vdW-DF3-opt2 predicts that LaTiPt2Zn in I-4m2 (remark: doubtful: it includes the strain energy of another functional's geometry) has an enthalpy of formation of -0.85 eV/atom.
GGA-PBEsol predicts that MoIr₂Rh₄Ga in P4/mmm, tetragonal has an enthalpy of formation of -0.31 eV/atom.